Computed values

Compound & Symmetry & System & Theory & Remark & Surface energy per unit area [J m-2] \\
\hline
LuAu$_4$(110) & I4/m & slab thickness = 14.1 Å & LDA & doubtful: it includes the strain energy of another functional's geometry & 1.57 \\
Si2C & I41/amd & (110) surface, 8.0 Å film & r2SCAN & doubtful: the reference from which the result counts may be unsound & 2.00 \\
Sc$_3$CoAg$_2$(010) & Cmmm & slab thickness = 13.7 Å & r2SCAN & - & 1.38 \\
Rh$_4$Pd(001) & Immm & slab thickness = 13.5 Å & PBEsol & - & 2.83 \\
Ca5Mg4Y & P4/mmm & (101) surface, 7.6 Å film & PBEsol & - & 0.72 \\
IrBiP(010) & P2$_1$/c & slab thickness = 9.4 Å & PET-OMat-S (machine-learned potential) & - & 0.83 \\
CsCl-type YbIr(110) & - & slab thickness = 9.3 Å & PBEsol & - & 1.53 \\
Zr$_2$ZnIn(100) & I4/mmm & slab thickness = 8.7 Å & r²SCAN+SOC & doubtful: it includes the strain energy of another functional's geometry & 1.51 \\
CrB-type YGe & Cmcm & (110) surface, 15.8 Å film & HSE06 & doubtful: it includes the strain energy of another functional's geometry & 1.62 \\
μ-Ta$_6$Fe$_7$(10$\bar{1}$1) & - & slab thickness = 4.1 Å & PET-OMat-S (machine-learned potential) & - & 2.89 \\
D022-TiNi$_3$(100) & - & slab thickness = 5.3 Å & AM05 & doubtful: it includes the strain energy of another functional's geometry & 3.04 \\
SrRuGe$_3$(10$\bar{1}$0) & P6$_3$/mmc & slab thickness = 10.6 Å & rev-vdW-DF2 & doubtful: it includes the strain energy of another functional's geometry & 1.06 \\
Ag$_2$CdSiS$_3$Se(010) & Cm & slab thickness = 15.7 Å & WC & doubtful: it includes the strain energy of another functional's geometry & 0.45 \\
TbPtP & P-6m2 & (11-20) surface, 4.1 Å film & PBEsol & - & 1.59 \\
Rh$_2$O$_3$(II) & - & (100) surface plane, slab thickness = 7.2 Å & rev-vdW-DF2 & doubtful: it includes the strain energy of another functional's geometry & 1.76 \\
Ta4Rh5In & P4/mmm & (110) surface, 8.1 Å film & MACE-MPA-0 (machine-learned potential) & - & 2.07 \\